At the optB88-vdW//PBE0-D3(BJ) level, the gas-phase reaction WOBr2 → WBr2 + O (remark: not checked against measurements; a ground state's spin is unsure) shows an enthalpy change for the reaction at 298 K of 785.9 kJ/mol. At the PBE0-D3(BJ)//ωB97X-D3(BJ) level, the ligand redistribution MoF₆(g) + SiH(CH₃)₃(g) → MoHF₅(g) + SiF(CH₃)₃(g) (remark: not checked against measurements) shows a molar reaction enthalpy ΔrH at T = 298 K of -34.0 kJ/mol. At the r2SCAN-D4//PBE0-D3(BJ) level, the gas-phase reaction SnH3(NH2) → SnH2 + NH3 (remark: not checked against measurements) shows a ΔH(298 K) of reaction of 74.5 kJ/mol. At the PBE0-D3(BJ)//ωB97X-D3(BJ) level, the ligand redistribution WCl₅(g) + SiH₂Cl₂(g) → WHCl₄(g) + SiHCl₃(g) (remark: not checked against measurements; strong spin-orbit coupling is left out) shows a molar reaction enthalpy ΔrH at T = 298 K of -8.9 kJ/mol. According to CCSD(T)//PBE0-D3(BJ), the gas-phase reaction PbEt2 → PbHEt + C2H4 (remark: not checked against measurements) has a ΔH(298 K) of reaction of 101.0 kJ/mol. According to r2SCAN-D4//PBE0-D3(BJ), the gas-phase reaction SiCl3(OiPr) → SiCl3(OH) + propene (remark: not checked against measurements) has a ΔH(298 K) of reaction of 71.5 kJ/mol. According to CCSD(T)//PBE0-D3(BJ), the gas-phase reaction BCl2(StBu) → BCl2(SH) + Me2C=CH2 (remark: not checked against measurements) has a ΔH(298 K) of reaction of 77.3 kJ/mol. According to PBE0-D3(BJ), the gas-phase reaction WOCl3 → WOCl2 + Cl (remark: a ground state's spin is unsure) has an enthalpy change for the reaction at 298 K of 363.1 kJ/mol and an entropy change of the reaction at 298 K and 1 bar of 128 J/(mol K). At the ωB97M-V//ωB97X-D3(BJ) level, the gas-phase ligand exchange Ru(C2H5)Cp(CO)2 + SiH2Cl2 → RuCpCl(CO)2 + SiH2ClCH2CH3 (remark: not checked against measurements) shows a molar reaction enthalpy ΔrH at T = 298 K of -10.5 kJ/mol, a reaction free energy ΔG at 100 °C and 1 bar of -16.4 kJ/mol, a reaction free energy ΔG at 200 °C and 1 bar of -17.8 kJ/mol, a reaction free energy ΔG at 300 °C and 1 bar of -19.1 kJ/mol and a reaction free energy ΔG at 400 °C and 1 bar of -20.5 kJ/mol. According to PBE0-D3(BJ), the gas-phase reaction SnI4 + HF → SnFI3 + HI (remark: not checked against measurements) has a ΔH(298 K) of reaction of 63.2 kJ/mol and a ΔrS(298 K, 1 bar) of 23 J/(mol K). According to r2SCAN-D4//PBE0-D3(BJ), the gas-phase reaction Mo((CH3)3CN)2Cl2 → Mo((CH3)3CN)(NH)Cl2 + CH3C(CH2)CH3 (remark: not checked against measurements) has an enthalpy change for the reaction at 298 K of 104.1 kJ/mol. At the r2SCAN-D4//ωB97X-D3(BJ) level, the ligand redistribution BCl₃(g) + AlH₃(g) → BHCl₂(g) + AlH₂Cl(g) (remark: not checked against measurements) shows a molar reaction enthalpy ΔrH at T = 298 K of -89.9 kJ/mol. At the optB88-vdW//PBE0-D3(BJ) level, the gas-phase reaction TaH3Cp2 → TaHCp2 + H2 (remark: not checked against measurements) shows an enthalpy change for the reaction at 298 K of 128.7 kJ/mol. According to PBE0-D3(BJ)//ωB97X-D3(BJ), the gas-phase protolysis Pt(MeCp)(CH3)3 + HCOOH → Pt(HCOO)(CH3)3 + MeCpH (MeCpH: 1-methylcyclopentadiene) (remark: the same calculation in ωB97M-V missed its lab check on transition metals' reaction enthalpies) has a molar reaction enthalpy ΔrH at T = 298 K of 53.7 kJ/mol. According to PBE0-D3(BJ)//ωB97X-D3(BJ), Hf(N(CH₃)₂)4 + SiH₄ → Hf(N(CH₃)₂)3(SiH₃) + HN(CH₃)₂ (silylation, gas phase) (remark: not checked against measurements) has a molar reaction enthalpy ΔrH at T = 298 K of 71.5 kJ/mol. At the r2SCAN-D4//ωB97X-D3(BJ) level, the gas-phase ligand exchange SiH2Cl2 + Al(N(CH3)2)3 → SiH2ClN(CH3)2 + Al(N(CH3)2)2Cl (remark: not checked against measurements) shows a molar reaction enthalpy ΔrH at T = 298 K of -59.8 kJ/mol. According to ωB97M(2)//PBE0-D3(BJ), the gas-phase reaction W(NEt2)6 + NH3 → W(NH2)(NEt2)5 + HNEt2 (remark: not checked against measurements) has a ΔH(298 K) of reaction of -13.2 kJ/mol. At the RPBE//PBE0-D3(BJ) level, the gas-phase reaction Al(Me-amd)(CH3)2 → Al(CH3NC(CH2)NCH3)(CH3) + CH4 (Me-amd: N,N'-dimethylacetamidinate) (remark: not checked against measurements) shows an enthalpy change for the reaction at 298 K of 113.0 kJ/mol. According to PBE0-D3(BJ), the gas-phase reaction Cd(OEt)2 → CdH(OEt) + MeCHO (remark: not checked against measurements) has a ΔH(298 K) of reaction of 53.2 kJ/mol and a ΔrS(298 K, 1 bar) of 177 J/(mol K). At the ωB97M-V//ωB97X-D3(BJ) level, the gas-phase protolysis SiH(CH3)3 + CH3OH → Si(CH3)3(OCH3) + H2 shows a molar reaction enthalpy ΔrH at T = 298 K of -98.6 kJ/mol, a reaction free energy ΔG at 100 °C and 1 bar of -85.4 kJ/mol, a reaction free energy ΔG at 200 °C and 1 bar of -81.9 kJ/mol, a reaction free energy ΔG at 300 °C and 1 bar of -78.6 kJ/mol and a reaction free energy ΔG at 400 °C and 1 bar of -75.4 kJ/mol. According to r2SCAN-D4//PBE0-D3(BJ), the gas-phase reaction GaH2(NiPr2) → GaH2(NHiPr) + propene (remark: not checked against measurements) has a ΔH(298 K) of reaction of 63.5 kJ/mol. According to CCSD(T)//PBE0-D3(BJ), the gas-phase reaction Mo(CH2CHCH2)Cp(CO)2 → Mo(CH2CHCH2)Cp(CO) + CO (remark: the same calculation in ωB97M-V missed its lab check; a ground state's spin is unsure) has an enthalpy change for the reaction at 298 K of 197.8 kJ/mol. At the r2SCAN-D4//ωB97X-D3(BJ) level, the gas-phase protolysis MoO2Br2 + HCl → MoO2BrCl + HBr (remark: the same calculation in ωB97M-V missed its lab check on transition metals' reaction enthalpies) shows a molar reaction enthalpy ΔrH at T = 298 K of 3.6 kJ/mol. According to r2SCAN-D4//ωB97X-D3(BJ), the oxidative addition PtCl₂(CO)(g) + SiH₄(g) → PtH(SiH₃)Cl₂(CO)(g) (remark: the same calculation in ωB97M-V missed its lab check on transition metals' reaction enthalpies; a species has a lower, rearranged form; the bond is only partly broken in the product) has a molar reaction enthalpy ΔrH at T = 298 K of -129.4 kJ/mol.